Calculated properties

## EuNiF4 in Cmc21
PBE+U results
heat of formation: -3.23 eV per atom

## VNbO4 in Cmmm
LDA results
heat of formation: -3.03 eV per atom